DFT results

Within PBEsol, a Pt-on-Fe substitution in orthorhombic FeIrCo4 (Pmmm) (1 out of 6) (remark: not the ground state) is found to have a density of states within about 0.4 eV of the Fermi level of 1.409 states/eV per atom, a spin polarisation near the Fermi level of -19.25 %, a net spin moment of the cell of 46.59 μB and a largest spin moment on one atom of 2.610 μB.

Within ωB97X, TiVO4 (Pmc21) is found to have a calculated gap between filled and empty levels of 7.585 eV and a largest spin moment on one atom of 1.002 μB.

Within PBEsol, orthorhombic TaW5Mo6 (001) (Immm) (20.1 Å slab) is found to have a surface energy of 3.37 J/m2.

A neutral Se vacancy (site 3 of 3) in In4Ga2Te3Se3 (P3m1) (36-atom cell) was studied in PBEsol+D3(BJ), where its calculated widest gap near the Fermi level equals 0.263 eV and its calculated gap between filled and empty levels equals 0.263 eV.

Within HSE06, the (101) surface of BaMg (P4/mmm) (12.1 Å film) is found to have a calculated band gap of 0.00 eV.

An As-on-Sn substitution in trigonal Pd6Sn2P (P31m) (1 out of 12) was studied in optPBE-vdW, where its density of states within about 0.4 eV of the Fermi level equals 0.300 states/eV per atom.

A C-on-N substitution (next to 3 Mo and 3 W) in hexagonal WMo2CrN4 (P-6m2) (1 out of 16) was studied in optB88-vdW+U, where its density of states within about 0.4 eV of the Fermi level equals 0.497 states/eV per atom.

Within r2SCAN, triclinic Pd3Cu7 (P-1) is found to have a lattice constant a of 3.736 Å, a lattice constant b of 5.193 Å and a lattice constant c of 6.906 Å.

A Cd-on-In substitution (next to 3 As and 1 P) in monoclinic In2Ga3PAs4 (Cm) (1 out of 6) was studied in AM05 (remark: doubtful: it includes the strain energy of another functional's geometry), where its substitution energy equals 0.69 eV.

Within r2SCAN+D3(BJ), monoclinic Ni2Se3S (C2/m) is found to have a density of states within about 0.4 eV of the Fermi level of 0.441 states/eV per atom.

Within r2SCAN, tetragonal LaZnNiGe2 (100) (I-4m2) (8.3 Å slab) is found to have a work function of 3.87 eV.

Within SevenNet-l3i5 (machine-learned potential), Cu4Al2InGaO8 (C2/m) is found to have a volume of 11.5 Å³/atom.

Within PBEsol, the (11-20) surface of BeCd4SSe4 (R3m) (6.2 Å film) is found to have an ionization energy of 5.76 eV.

The (010) surface of MgCdS2 (Pmc21) (21.1 Å film) was studied in r2SCAN+D3(BJ)-ATM, where its surface energy equals 0.56 J/m2.

Within HSE06, tetragonal HfNbSn (100) (I4/mmm) (6.0 Å slab) (remark: doubtful: it includes the strain energy of another functional's geometry) is found to have a surface energy of 2.13 J/m2.

Within PBEsol, a Pb-on-Na substitution in tetragonal NaLiS (P4/nmm) (doped with 25% lead) (remark: doubtful: the moment doesn't fit the electron count, so bands are partly filled on this k-mesh) is found to have a net spin moment of the cell of 0.767 μB and a largest spin moment on one atom of 0.240 μB.

Within PBEsol, Ag substituting for Cr in Cr3Ge (Pm-3n) (1 in 24) is found to have a lattice constant a of 4.558 Å, a mean distance from the doped site to its 14 nearest neighbours of 2.703 Å and a change in volume per atom of 1.957 %.

A neutral Mn-on-Zn antisite in tetragonal MnFe2ZnN (P4/mmm) (30-atom simulation cell) was studied in HSE06, where its density of states within about 0.4 eV of the Fermi level equals 0.240 states/eV per atom, its spin polarisation near the Fermi level equals -54.67 %, its net spin moment of the cell equals 55.57 μB and its largest spin moment on one atom equals 4.008 μB.

orthorhombic K2Hf2Br5Cl (Amm2) was studied in MS-B86bl, where its calculated band gap equals 0.00 eV.

Within HSEsol, orthorhombic cesium bromodiiodide (001) (Pnma) (4.8 Å slab) (remark: doubtful: it includes the strain energy of another functional's geometry) is found to have a surface energy of 0.08 J/m2.

A neutral P-on-Al antisite (site 2 of 4) in Al4N3P (Pm) (32-atom cell) was studied in HSE06, where its calculated widest gap near the Fermi level equals 1.815 eV and its calculated gap between filled and empty levels equals 1.815 eV.

A sheet of TaMoSe4 (Pm) (2 layers) was studied in r2SCAN+D3(BJ), where its mean distance to the nearest neighbour equals 2.549 Å, its height between the outermost atoms equals 9.722 Å and its mean spacing of the layers equals 6.385 Å.

An Ag-on-Ga substitution in D03 Fe3Ga (1 out of 8) was studied in PET-OMat-S (machine-learned potential), where its substitution energy equals 2.01 eV.

A P-on-S substitution in rhombohedral Y4SeS2 (R-3m) (1 out of 8) was studied in PBEsol, where its substitution energy equals 0.73 eV.

In2AlTeSe2 (Cm) was studied in HSE06+D3, where its volume equals 30.5 Å³/atom.

A Sn-on-Al substitution in trigonal SrAlSi2 (P-3m1) (doped with 12.5% tin) was studied in WC, where its density of states within about 0.4 eV of the Fermi level equals 0.225 states/eV per atom.

Within PBEsol, Sn substituting for Sb (site 3 of 3) in La2Ir3AgSb4 (C222) (1 in 12) is found to have a density of states within about 0.4 eV of the Fermi level of 0.496 states/eV per atom.

Within MACE-MPA-0+D3(BJ) (machine-learned potential), a neutral Zr vacancy in ZrSnS3Se (Cm) (36-atom cell, from the pure elements) is found to have a formation energy of 6.63 eV.

Within HSE06, monoclinic AuAsO3 (C2/m) (remark: doubtful: it includes the strain energy of another functional's geometry) is found to have a formation energy of -0.74 eV/atom.

Within LDA, CdGaBiTe (Cm) is found to have a volume of 32.0 Å³/atom.

orthorhombic ScNiP (100) (Pnma) (12.5 Å slab) was studied in PBEsol, where its surface energy equals 2.34 J/m2.

Within HSE06, a S-on-F substitution in trigonal rubidium hexafluorozirconate (P-3m1) (1 out of 18) is found to have a calculated widest gap near the Fermi level of 3.500 eV, a calculated gap between filled and empty levels of 2.170 eV, a net spin moment of the cell of 1 μB and a largest spin moment on one atom of 0.724 μB.